DFT results

* Sn2PbZnSeTe3 (space group Amm2): r²SCAN highest zone-centre vibration of the computed cell 156.1 cm⁻¹, energy of mixing from Pb3ZnSeTe3 and Sn3ZnSeTe3 in the Amm2 structure -3.956 meV/atom
* RbCrS2 (space group R3m): HSE06 highest zone-centre vibration of the computed cell 346.0 cm⁻¹, largest spin moment on one atom 3.053 μB
* RhIr2P3I5Cl (space group Cm): r2SCAN+D3(BJ) highest zone-centre vibration of the computed cell 480.9 cm⁻¹, energy of mixing from Rh3P3I5Cl and Ir3P3I5Cl in the P31m structure -2.261 meV/atom
* GaAl3N4 (space group Amm2): HSE06 highest zone-centre vibration of the computed cell 817.3 cm⁻¹, energy of mixing from GaN and AlN in the P42/mnm structure 5.427 meV/atom
* AgCuCs2Po2 (space group P-4m2): WC highest zone-centre vibration of the computed cell 119.6 cm⁻¹
* Mg4Ba2Se5S (space group C2): HSE06 highest zone-centre vibration of the computed cell 298.4 cm⁻¹, energy of mixing from BaMg2S3 and BaMg2Se3 in the Immm structure 0.702 meV/atom
* Nb2O5 (space group P2_1/m): CHGNet 0.3.0+D3(BJ) (machine-learned potential) highest zone-centre vibration of the computed cell 915.5 cm⁻¹
* PbS2 (space group I4/mcm): BEEF-vdW highest zone-centre vibration of the computed cell 474.5 cm⁻¹